DFT results

1. beta-Si₃N₄ (0001) surface, 6.0 NH₂/nm² + 6.0 NH/nm², reaction N-SiH2(NEt2)* + NH2 → N-SiH2(NH2)* + NEt2 (ligand's substitution by a radical; following N-H* + SiH2(NEt2)2 → N-SiH2(NEt2)* + HNEt2; the grafted Si is bonded to one NH of the surface), 1.50 nm² cell: transition-state theory on rev-vdW-DF2//r2SCAN+rVV10 (remark: not checked against measurements) log10(k/s⁻¹) from the start of the reaction path at 300 °C 9.6, log10(k/s⁻¹) from the start of the reaction path at 400 °C 9.8
2. Si₀.₅Ge₀.₅(100) with Si–OH and Ge–H on every dimer, alternating between the two sides of the row, etch step (*GeH)(*Si)2Si(OH) + H2O(g) + H2O(g) → (*Si)2Si(OH)2 + *GeH2 + H2O(g) (H2O breaking the Si-Ge dimer bond, with a second H2O as the proton's relay), at the Si that starts bonded to O at 1.66, Si at 2.35, Si at 2.36 and Ge at 2.47 Å, whose 2.47 Å bond breaks, 1.22 nm² cell: transition-state theory on RPBE//r2SCAN+rVV10 (remark: r2SCAN+rVV10 missed its lab check on barriers; one random arrangement of the alloy) base-10 logarithm of the first-order rate constant in s⁻¹ for reaction of the adsorbed reactant at 25 °C -11.4, base-10 logarithm of the first-order rate constant in s⁻¹ for reaction of the adsorbed reactant at 250 °C -1.9, base-10 logarithm of the first-order rate constant in s⁻¹ for reaction of the adsorbed reactant at 600 °C 3.2
3. α-cristobalite SiO2(101) with 4.9 single silanols per nm², reaction O-WF4(OH)* + H2O → O-WF3(OH)2* + HF (co-reactant's ligand exchange; following O-H* + WF6 → O-WF5* + HF and then O-WF5* + H2O → O-WF4(OH)* + HF; the grafted W is bonded to one O of the surface), 1.63 nm² cell: transition-state theory on rev-vdW-DF2//r2SCAN+rVV10 (remark: r2SCAN+rVV10 missed its lab check on barriers) log10 of the first-order rate constant in s⁻¹ for barrier crossing from the adsorbed state at 300 °C 2.1, log10 of the first-order rate constant in s⁻¹ for barrier crossing from the adsorbed state at 400 °C 3.7
4. OH-covered wurtzite ZnO(0001) with 5.6 bridging OH groups per nm², reaction OH* + N2H4 → NHNH2* + H2O (surface group's replacement), 1.08 nm² cell: transition-state theory on HSE06-D3(BJ)//r2SCAN+rVV10 (remark: not checked against measurements; a more strongly bound state lies off this path; the polar slab has an unscreened field; the product isn't quite the equation's; the products lie above the transition state) log₁₀ of the first-order rate constant for reaction from the adsorbed state, in s⁻¹, at 100 °C 11.4, log₁₀ of the first-order rate constant for reaction from the adsorbed state, in s⁻¹, at 200 °C 11.6, log₁₀ of the first-order rate constant for reaction from the adsorbed state, in s⁻¹, at 300 °C 11.7, log₁₀ of the first-order rate constant for reaction from the adsorbed state, in s⁻¹, at 400 °C 11.8
5. clean Ge(001)-2×1, reaction In (adatom) + Ge (top layer) → In (top layer) + Ge (adatom) (an adatom's exchange into the top layer), 2.56 nm² cell: transition-state theory on RPBE//r2SCAN+rVV10 (remark: not checked against measurements; may be too high, as neighbouring dimers tilt alike at a saddle) log10 of the rate constant in s⁻¹ at 300 °C 3.2, log10 of the rate constant in s⁻¹ at 400 °C 4.7, log10 of the rate constant in s⁻¹ at 500 °C 5.7
6. clean bixbyite In₂O₃(111), ligand transfer O* + SOF2 → O-SOF* + F*, which hands F to a top In atom (originally bonded to 5 O), 1.78 nm² cell: transition-state theory on r2SCAN+rVV10 (remark: not checked against measurements; a higher saddle may lie on the way; a ligand has nearly transferred in the adsorbed state) log10 of the first-order rate constant in s⁻¹ for reaction of the adsorbed reactant at 150 °C 0.5, log10 of the first-order rate constant in s⁻¹ for reaction of the adsorbed reactant at 250 °C 2.9, log10 of the first-order rate constant in s⁻¹ for reaction of the adsorbed reactant at 350 °C 4.6
7. bare monoclinic HfO2(-111), reaction TiCl4 → TiCl3* + Cl* (dissociative adsorption), 1.31 nm² cell: transition-state theory on r2SCAN+rVV10 (remark: this method missed its lab check on barriers) log10 of the first-order rate constant in s⁻¹ for barrier crossing from the adsorbed state at 100 °C 7.3, log10 of the first-order rate constant in s⁻¹ for barrier crossing from the adsorbed state at 200 °C 8.3, log10 of the first-order rate constant in s⁻¹ for barrier crossing from the adsorbed state at 300 °C 9.0, log10 of the first-order rate constant in s⁻¹ for barrier crossing from the adsorbed state at 400 °C 9.5
8. uncovered Ge(100)-p(2×2) with buckled surface dimers, reaction H2S → SH* + H* (dissociative adsorption), 1.28 nm² cell: transition-state theory on RPBE//r2SCAN+rVV10 (remark: r2SCAN+rVV10 missed its lab check on barriers) log₁₀ of the first-order rate constant for reaction from the adsorbed state, in s⁻¹, at 100 °C 10.0, log₁₀ of the first-order rate constant for reaction from the adsorbed state, in s⁻¹, at 200 °C 10.4, log₁₀ of the first-order rate constant for reaction from the adsorbed state, in s⁻¹, at 300 °C 10.6, log₁₀ of the first-order rate constant for reaction from the adsorbed state, in s⁻¹, at 400 °C 10.8
9. Si(001)-(2×1), bare except at the reaction site, reaction Si2H5* → SiH2* + SiH3* (decomposition of an adsorbed fragment; the group's SiH3 moves to a surface Si atom that is three or more bonds from its site, and its Si atom bonds to a surface Si atom that is two bonds from its site) at the two atoms of one dimer (Si-Si2H5 and Si-H), 2.36 nm² cell: transition-state theory on HSE06-D3(BJ)//r2SCAN+rVV10 (remark: r2SCAN+rVV10 missed its lab check on barriers; a state with two lone dangling bonds may have a lower, spin-polarized form; other bonds change too; the reference surface relaxed to a lower form) log10 of the rate constant in s⁻¹ at 400 °C 1.6, log10 of the rate constant in s⁻¹ at 600 °C 4.1, log10 of the rate constant in s⁻¹ at 800 °C 5.7, log10 of the rate constant in s⁻¹ at 1000 °C 6.8
10. H-covered (000-1) surface of InN, reaction GaCl3(g) + H* → GaCl2* + HCl(g) (exchange with a surface group; the molecule's Cl atom bonds to the surface group's H atom, and the rest of the molecule stays on the surface) at a surface N atom, H on three top atoms in four, 1.30 nm² cell: transition-state theory on HSE06-D3(BJ)//r2SCAN+rVV10 (remark: not checked against measurements; the products lie above the transition state; the saddle may be that of another motion) log₁₀ of the first-order rate constant for reaction from the adsorbed state, in s⁻¹, at 400 °C -8.3, log₁₀ of the first-order rate constant for reaction from the adsorbed state, in s⁻¹, at 550 °C -4.1, log₁₀ of the first-order rate constant for reaction from the adsorbed state, in s⁻¹, at 700 °C -1.2
11. clean amorphous Al₂O₃ surface, ligand transfer O* + COCl2 → O-COCl* + Cl*, which hands Cl to a top Al atom (originally bonded to 3 O), 1.11 nm² cell: transition-state theory on HSE06-D3(BJ)//r2SCAN+rVV10 (remark: not checked against measurements; a higher saddle may lie on the way; one patch of a glass that a learned potential made; the ligand ends on another atom; the saddle covers only a later part of the step) log10 of the first-order rate constant in s⁻¹ for reaction of the adsorbed reactant at 150 °C 5.5, log10 of the first-order rate constant in s⁻¹ for reaction of the adsorbed reactant at 250 °C 6.9, log10 of the first-order rate constant in s⁻¹ for reaction of the adsorbed reactant at 350 °C 7.8
12. unpassivated Au(111) surface, reaction H2O → OH* + H* (dissociative adsorption), 1.16 nm² cell: transition-state theory on rev-vdW-DF2//r2SCAN+rVV10 (remark: r2SCAN+rVV10 missed its lab check on barriers) log₁₀ of the first-order rate constant for reaction from the adsorbed state, in s⁻¹, at 300 °C -3.4
13. bare Ge(001)-2×1 surface, reaction Bi (second layer) + Ge (top layer) → Bi (top layer) + Ge (second layer) (direct exchange between the top two layers; the two bonded atoms swap places directly, with no adatom or vacancy to help), 2.56 nm² cell: transition-state theory on HSE06-D3(BJ)//r2SCAN+rVV10 (remark: not checked against measurements; its electronic state is in doubt; may be too high, as neighbouring dimers tilt alike at a saddle) log10 of the rate constant in s⁻¹ at 300 °C 4.6, log10 of the rate constant in s⁻¹ at 400 °C 5.8, log10 of the rate constant in s⁻¹ at 500 °C 6.8
14. otherwise clean GaSb(110), reaction Ga(CH3)2* → GaCH3* + CH3* (decomposition of an adsorbed fragment; the group's CH3 moves to a surface Ga atom that is three or more bonds from its site, and its Ga atom bonds to a surface Sb atom that is two bonds from its site) at two bonded surface atoms (Ga-CH3 and Sb-Ga(CH3)2), 1.58 nm² cell: transition-state theory on rev-vdW-DF2//r2SCAN+rVV10 (remark: r2SCAN+rVV10 missed its lab check on barriers; a lower path may exist) log10(k/s⁻¹) from the start of the reaction path at 400 °C 5.9, log10(k/s⁻¹) from the start of the reaction path at 550 °C 7.1, log10(k/s⁻¹) from the start of the reaction path at 700 °C 7.9
15. hydroxylated β-Ga2O3(010), with 5.8 terminal OH and 5.8 bridging OH per nm², reaction O-H* + Sn(OMe)4 → O-Sn(OMe)3* + MeOH (first ligand exchange), 1.37 nm² cell: transition-state theory on rev-vdW-DF2//r2SCAN+rVV10 (remark: r2SCAN+rVV10 missed its lab check on barriers; a higher saddle may lie on the way; other bonds change too; the products lie above the transition state) log₁₀ of the first-order rate constant for reaction from the adsorbed state, in s⁻¹, at 100 °C -2.7, log₁₀ of the first-order rate constant for reaction from the adsorbed state, in s⁻¹, at 200 °C 0.7, log₁₀ of the first-order rate constant for reaction from the adsorbed state, in s⁻¹, at 300 °C 2.9, log₁₀ of the first-order rate constant for reaction from the adsorbed state, in s⁻¹, at 400 °C 4.4
16. anatase TiO₂(001) with a terminal hydroxyl coverage of 4.7 OH/nm², reaction O-Ti(NMe2)3* → O-Ti(NMe2)(NMeCH2)* + HNMe2 (hydrogen transfer between ligands; following O-H* + Ti(NMe2)4 → O-Ti(NMe2)3* + HNMe2; the grafted Ti is bonded to one O of the surface), 1.28 nm² cell: transition-state theory on RPBE//r2SCAN+rVV10 (remark: not checked against measurements; the starting surface has a lower form) log10 of the rate constant in s⁻¹ at 100 °C -8.1, log10 of the rate constant in s⁻¹ at 200 °C -3.8, log10 of the rate constant in s⁻¹ at 300 °C -1.0, log10 of the rate constant in s⁻¹ at 400 °C 1.0
17. 4H-SiC(0001), with one OH on each top Si atom, reaction O-H* + TiCl4 → O-TiCl3* + HCl (first ligand exchange), 0.98 nm² cell: transition-state theory on r2SCAN+rVV10 (remark: this method missed its lab check on barriers; a higher saddle may lie on the way; on the hexagonally stacked one of this polytype's two terraces) log10 of the first-order rate constant in s⁻¹ for barrier crossing from the adsorbed state at 300 °C 4.6, log10 of the first-order rate constant in s⁻¹ for barrier crossing from the adsorbed state at 400 °C 5.5
18. amorphous Ta2O5 with 4.7 OH per nm², reaction O-Ti(NMe2)3* + H2O → O-Ti(NMe2)2(OH)* + HNMe2 (co-reactant's ligand exchange; following O-H* + Ti(NMe2)4 → O-Ti(NMe2)3* + HNMe2; the grafted Ti is bonded to two O and one OH of the surface), 1.27 nm² cell: transition-state theory on HSE06-D3(BJ)//r2SCAN+rVV10 (remark: r2SCAN+rVV10 missed its lab check on barriers; a barrierless path may exist; a higher saddle may lie on the way; a lower path may exist; one patch of a glass that a learned potential made; other bonds change too) log₁₀ of the first-order rate constant for reaction from the adsorbed state, in s⁻¹, at 100 °C 9.7, log₁₀ of the first-order rate constant for reaction from the adsorbed state, in s⁻¹, at 200 °C 10.6, log₁₀ of the first-order rate constant for reaction from the adsorbed state, in s⁻¹, at 300 °C 11.3, log₁₀ of the first-order rate constant for reaction from the adsorbed state, in s⁻¹, at 400 °C 11.7
19. unpassivated Ta(110) surface, reaction CoCp(CO)2 → Co(C5H5)(CO)* + CO* (dissociative adsorption), 1.23 nm² cell: transition-state theory on rev-vdW-DF2//r2SCAN+rVV10 (remark: r2SCAN+rVV10 missed its lab check on barriers; a structure isn't fully relaxed) log₁₀ of the first-order rate constant for reaction from the adsorbed state, in s⁻¹, at 100 °C 8.0, log₁₀ of the first-order rate constant for reaction from the adsorbed state, in s⁻¹, at 200 °C 9.1, log₁₀ of the first-order rate constant for reaction from the adsorbed state, in s⁻¹, at 300 °C 9.8, log₁₀ of the first-order rate constant for reaction from the adsorbed state, in s⁻¹, at 400 °C 10.3
20. bare a-InGaZnO₄, reaction N2H4 → NHNH2* + H* (dissociative adsorption), 1.16 nm² cell: transition-state theory on HSE06-D3(BJ)//r2SCAN+rVV10 (remark: r2SCAN+rVV10 missed its lab check on barriers; a lower path may exist; one patch of a glass that a learned potential made) log10 of the first-order rate constant in s⁻¹ for barrier crossing from the adsorbed state at 100 °C -0.6, log10 of the first-order rate constant in s⁻¹ for barrier crossing from the adsorbed state at 200 °C 2.2, log10 of the first-order rate constant in s⁻¹ for barrier crossing from the adsorbed state at 300 °C 4.1, log10 of the first-order rate constant in s⁻¹ for barrier crossing from the adsorbed state at 400 °C 5.5
21. bare Pt(111), reaction WF6 → WF5* + F* (dissociative adsorption), 1.07 nm² cell: transition-state theory on rev-vdW-DF2//r2SCAN+rVV10 (remark: r2SCAN+rVV10 missed its lab check on barriers; a higher saddle may lie on the way; its electronic state is in doubt) log₁₀ of the first-order rate constant for reaction from the adsorbed state, in s⁻¹, at 300 °C 1.5, log₁₀ of the first-order rate constant for reaction from the adsorbed state, in s⁻¹, at 400 °C 3.0
22. amorphous form of HfOF₂, ligand transfer F* + Si(CH3)4 → CH3* + SiF(CH3)3, which hands CH3 to a top Hf atom (originally bonded to 6 F), 1.39 nm² cell: transition-state theory on r2SCAN+rVV10 (remark: this method missed its lab check on barriers; a higher saddle may lie on the way; one site of one small amorphous model; the barrier may be largely the molecule's release from another site) log10 of the first-order rate constant in s⁻¹ for reaction of the adsorbed reactant at 150 °C -12.3, log10 of the first-order rate constant in s⁻¹ for reaction of the adsorbed reactant at 250 °C -7.7, log10 of the first-order rate constant in s⁻¹ for reaction of the adsorbed reactant at 350 °C -4.6